Simulation summary

When the reaction Rh(CH3C(O)CHC(CH2)O)(acac)2* → Rh(acac)2* + CH3C(O)CHC(CH2)O* on Rh(111) precovered with 23.5 B per nm² (1.57 nm² cell, acac: acetylacetonate) is calculated with r2SCAN+rVV10//rev-vdW-DF2 (remark: this method puts whole depositions too far uphill; the surface itself rearranges; the layer rearranges into a lower form than its reference; the layer rearranges into a higher form than its reference, and a lower one may exist; the layer has a lower arrangement that the search missed; the search may have missed a lower arrangement of the layer; the slab's lower magnetic state isn't used), the reaction energy (each species adsorbed separately) is -3.05 eV.
We ran rev-vdW-DF2 on the formation of CF3C(O)CC(CF3)O* and H* from an adsorbed hfac ligand on the Ir(100) facet (hfac: hexafluoroacetylacetonate) (remark: not checked against measurements) and found that its reaction energy (each species adsorbed separately) is -0.17 eV.
When the reaction SiI2CH3* → SiICH3* + I* on Si-terminated Mo5Si3(110) is calculated with rev-vdW-DF2 (remark: not checked against measurements), the reaction energy (each species adsorbed separately) is -1.13 eV.
When the reaction Al(EtCp)Cl2* → AlCl2* + (EtCp)* on Al-terminated NiAl(100) is calculated with RPBE//rev-vdW-DF2 (remark: this method puts whole depositions too far uphill; an adsorbate's ring lies on the surface, and has nearly left its metal), the reaction energy (each species adsorbed separately) is -0.63 eV.
We ran rev-vdW-DF2//r2SCAN+rVV10 on the reaction Et* → CH2=CH2* + H* (ligand's decomposition on a metal; following C2H6 → Et* + H) on Ta(110) surface, no adsorbates or surface termination groups (1.23 nm² cell) (remark: not checked against measurements) and found that its reaction energy is -0.47 eV and its reaction energy (to the product, at the best site found) is -1.00 eV.
When SiI3CH2CHCH2* dissociation into CH2CHCH2* and SiI3* on the Co/Si-terminated CoSi2(110) surface is calculated with optB88-vdW//rev-vdW-DF2 (remark: not checked against measurements), the reaction energy (each species adsorbed separately) is -0.65 eV.
We ran r2SCAN+rVV10//rev-vdW-DF2 on the surface reaction CH3OH* → CH3O* + H* over Ru(10-15) at a chd coverage of 1.2 per nm² (1.69 nm² cell, chd: 1,3-cyclohexadiene) (remark: not checked against measurements) and found that its reaction energy (each species adsorbed separately) is -0.99 eV.
When the reaction Si-F + H2S → Si-SH + HF of one molecule with one Si-F bond in fluorosilicate glass (SiOF) with 7% F (modelled as Si36F8O68) (lowest found in a search over such bonds) is calculated with rev-vdW-DF2 on r2SCAN+rVV10 geometries (remark: the same calculation in r2SCAN+rVV10 missed its lab check on reaction energies; the glass is a bond-switching model), the reaction energy (from the free gas and the empty glass, with the by-product removed to the gas, negative if favourable) is 0.66 eV.
When the reaction Si-O + H2S → Si-SH + H-O of one molecule with one Si-O bond in organosilica glass (SiCOH) with equimolar CH3 and Si (model composition Si22C22O33H66) (at one 1.63 Å bond picked as typical, with the attacked Si bonded to 3 O and 1 C, and the leaving O to 2 Si at an angle of 133° to the bond) is calculated with r2SCAN on r2SCAN+rVV10 geometries (remark: the same calculation in r2SCAN+rVV10 missed its lab check on reaction energies; the glass is a bond-switching model), the reaction energy (from the free gas and the empty glass, negative if favourable) is 1.10 eV.
When the reaction NH2* + H* → NH* + H2(g) (elimination from an adsorbed fragment; the group's H leaves with the other site's H) at two bonded surface atoms (Al-NH2 and N-H) on otherwise uncovered (10-10) surface of AlN (1.23 nm² cell) is calculated with RPBE//r2SCAN+rVV10 (remark: not checked against measurements; other bonds change too; the initial surface has a lower form; the path's product lies well above the lowest; the surface rearranged as it relaxed), the reaction energy (to the separated products) is 4.24 eV and the reaction energy (to the adsorbed products, before desorption) is 4.27 eV.
When CH2CHC* → CHCHC* + H* on the Al-terminated Ni2Al3(10-11) surface is calculated with r2SCAN+rVV10//rev-vdW-DF2 (remark: not checked against measurements), the reaction energy (each species adsorbed separately) is 0.02 eV.
We ran rev-vdW-DF2//r2SCAN+rVV10 on the reaction H* + H* → H2(g) (recombinative desorption) at facing atoms of two dimer rows (Ge-H and Ge-H) on Ge(001)-2x1:H (2.56 nm² cell) (remark: not checked against measurements) and found that its reaction energy (to the separated products) is 1.46 eV, its reaction energy (to the adsorbed products, before desorption) is 1.39 eV and its desorption energy of the gaseous product is 0.07 eV.
We ran rev-vdW-DF2 on the HfSi(210) surface reaction SiF3CH3* → SiF2CH3* + F* (Si-terminated slab, cell edges b < c < a) (remark: not checked against measurements) and found that its reaction energy (each species adsorbed separately) is -0.58 eV.
We ran rev-vdW-DF2 on the decomposition RuF* ⟶ Ru* + F* over Al/Ru-terminated RuAl(110) (remark: this method puts whole depositions too far uphill) and found that its reaction energy (each species adsorbed separately) is 0.22 eV.
When the reaction Ti-O + H2 → Ti-H + H-O of one molecule with one Ti-O bond in SrTiO3 in non-crystalline form (at one 1.79 Å bond picked for a low transition state, with the attacked Ti bonded to 5 O, and the leaving O to 1 Ti and 3 Sr at angles of 108°, 119° and 131° to the bond) is calculated with PBE0-D3(BJ) on r2SCAN+rVV10 geometries (remark: the same calculation in r2SCAN+rVV10 missed its lab check on reaction energies; a learned potential made the glass; other bonds change too; the search is unsure in glasses with a metal; reducing the cations instead may be far more favourable; the attacked bond doesn't fully break), the reaction energy (from the free gas and the empty glass, negative if favourable) is 0.11 eV.
We ran rev-vdW-DF2//r2SCAN+rVV10 on the etch step *OH + *OH → *O + H2O(g) (H2O forming from OH and a neighbouring OH; once the site has reacted with 2 HBr) on clean (111) face of Y2O3 in the bixbyite structure (1.94 nm² cell) (remark: not checked against measurements; other bonds change too; the initial surface may have a lower form) and found that its reaction energy (to the separated products, at the best site found) is 2.90 eV.
We ran RPBE//r2SCAN+rVV10 on the etch step CCl4(g) → CCl3 (on 2 Mo) + Cl (on 2 Mo), where the CCl3 is held only through its Cl, with no bond from its C to the surface (CCl4 breaking its C-Cl bond) on clean (001)-oriented β-Mo2N slab (1.44 nm² cell) (remark: not checked against measurements; a far lower form of the product probably exists; its electronic state is in doubt; r2SCAN+rVV10's magnetism here may be an artefact; the surface is metastable, as it has a lower form) and found that its reaction energy (from the separated reactants to the product) is -1.54 eV.
When SiHCl3* → SiHCl2* + Cl* on Co/Si-terminated CoSi(100) with 3.2 Me-amd per nm² (1.56 nm² cell, Me-amd: N,N'-dimethylacetamidinate) is calculated with rev-vdW-DF2 (remark: not checked against measurements; the layer rearranges into a lower form than its reference; the layer has a lower arrangement that the search missed), the reaction energy (each species adsorbed separately) is -0.53 eV.
We ran optB88-vdW//rev-vdW-DF2 on the reaction SiH* → H* + Si* on Si-terminated Mo3Si(110) precovered with 5.9 O per nm² (1.35 nm² cell) (remark: not checked against measurements) and found that its reaction energy (each species adsorbed separately) is 0.16 eV.
When adsorbed SiH3Cl → adsorbed SiH2Cl + adsorbed H on Ni/Si-terminated NiSi(111) bearing 1.3 iPr-amd ligands per nm² (1.54 nm² cell, iPr-amd: N,N'-diisopropylacetamidinate) is calculated with optB88-vdW//rev-vdW-DF2 (remark: not checked against measurements; an adsorbed state may be short-lived), the reaction energy (each species adsorbed separately) is -0.98 eV.
When the reaction La-O + H2 → La-H + H-O of one molecule with one La-O bond in La2Si2O7 in non-crystalline form (mean over 3 typical bonds) is calculated with PBE0-D3(BJ) on r2SCAN+rVV10 geometries (remark: the same calculation in r2SCAN+rVV10 missed its lab check on reaction energies; a learned potential made the glass; the search is unsure in glasses with a metal; many such bonds gave no path; at some sites the attacked bond doesn't fully break), the reaction energy (from the free gas and the empty glass, negative if favourable) is 1.49 eV.
When the surface reaction AlHCl* → AlCl* + H* over θ-CuAl2(101) (Al/Cu termination) is calculated with optB88-vdW//rev-vdW-DF2 (remark: this method puts whole depositions too far uphill), the reaction energy (each species adsorbed separately) is -0.10 eV.
We ran rev-vdW-DF2 on r2SCAN+rVV10 geometries on the reaction In-O + HCl → In-Cl + H-O of one molecule with one In-O bond in In2O3 in non-crystalline form (at one 2.33 Å bond picked for a low transition state, with the attacked In bonded to 6 O, and the leaving O to 4 In at angles of 105°, 120° and 134° to the bond) (remark: the same calculation in r2SCAN+rVV10 missed its lab check on reaction energies; a learned potential made the glass; other bonds change too; the search is unsure in glasses with a metal; the molecule falls apart with no barrier; includes a lasting rearrangement of the glass) and found that its reaction energy (from the free gas and the empty glass, negative if favourable) is 0.23 eV.
We ran optB88-vdW//rev-vdW-DF2 on the reaction ZrI4* + Al* → ZrI3* + AlI* on Al-terminated D023-ZrAl3(110) (remark: this method puts whole depositions too far uphill) and found that its reaction energy (each species adsorbed separately) is 0.48 eV.
When the reaction Si-O + H2S → Si-SH + H-O of one molecule with one Si-O bond in porous carbon-doped oxide (SiCOH) with a methyl-to-silicon ratio of 2:3 (Si27C18O45H54 supercell) (lowest found in a search over such bonds) is calculated with r2SCAN+rVV10 (remark: this method missed its lab check on reaction energies; the glass is a bond-switching model), the reaction energy (from the free gas and the empty glass, negative if favourable) is 0.17 eV.
When the reaction Ga-O + NH3 → Ga-NH2 + H-O of one molecule with one Ga-O bond in InGaZnO4 in non-crystalline form (at one 1.84 Å bond picked as typical, with the attacked Ga bonded to 4 O, and the leaving O to 2 Ga and 1 Zn at angles of 118° and 122° to the bond) is calculated with PBE0-D3(BJ) on r2SCAN+rVV10 geometries (remark: the same calculation in r2SCAN+rVV10 missed its lab check on reaction energies; a learned potential made the glass; other bonds change too; the search is unsure in glasses with a metal; the attacked bond doesn't fully break), the reaction energy (from the free gas and the empty glass, negative if favourable) is 2.19 eV.
When the etch step (*As)2(*AsBr)InBr → the surface without it + InBr(g) (InBr leaving; once the site has reacted with 1 Br2) on clean In0.5Ga0.5As(110) slab (1.46 nm² cell) is calculated with RPBE//r2SCAN+rVV10 (remark: not checked against measurements; the alloy is an ordered stand-in), the reaction energy (to the separated products) is 1.26 eV and the desorption energy of the gaseous product is 0.42 eV.
When the reaction Si2H6* → 2 SiH3* on Si-terminated MnP-type RhSi(011) (axes b < a < c) precovered with 12.6 Si per nm² (1.58 nm² cell) is calculated with rev-vdW-DF2 (remark: not checked against measurements; the search may have missed a lower arrangement of the layer), the reaction energy (each species adsorbed separately) is -0.98 eV.
We ran r2SCAN on r2SCAN+rVV10 geometries on the reaction Si-N + HBr → Si-Br + H-N of one molecule with one Si-N bond in Si4O5N2 in non-crystalline form (at one 1.73 Å bond picked as typical, with the attacked Si bonded to 2 O and 2 N, and the leaving N to 3 Si at angles of 107° and 129° to the bond) (remark: the same calculation in r2SCAN+rVV10 missed its lab check on reaction energies; a learned potential made the glass; the attacked bond doesn't fully break) and found that its reaction energy (from the free gas and the empty glass, negative if favourable) is 1.75 eV.
We ran rev-vdW-DF2 on the reaction Hf(NH3)Cl2* → Hf(HCl)(NH2)Cl* on Hf/N-terminated HfN(100) (remark: this method puts whole depositions too far uphill) and found that its reaction energy (each species adsorbed separately) is 1.56 eV.
We ran r2SCAN+rVV10 on the reaction Si-O + H2 → Si-H + H-O of one molecule with one Si-O bond in amorphous SiO2 of ordinary density, built by bond switching (at one 1.6 Å bond picked as typical, with the attacked Si bonded to 4 O, and the leaving O to 2 Si at an angle of 147° to the bond) (remark: this method missed its lab check on reaction energies; the glass is a bond-switching model) and found that its reaction energy (from the free gas and the empty glass, negative if favourable) is 1.50 eV.
When the reaction Al-O + HBr → Al-Br + H-O of one molecule with one Al-O bond in Al3O3N in non-crystalline form (at one 1.74 Å bond picked for a low transition state, with the attacked Al bonded to 2 O and 2 N, and the leaving O to 3 Al at angles of 90° and 124° to the bond) is calculated with r2SCAN on r2SCAN+rVV10 geometries (remark: the same calculation in r2SCAN+rVV10 missed its lab check on reaction energies; a learned potential made the glass; other bonds change too; the search is unsure in glasses with a metal; the molecule falls apart with no barrier; the attacked bond doesn't fully break), the reaction energy (from the free gas and the empty glass, negative if favourable) is 1.46 eV.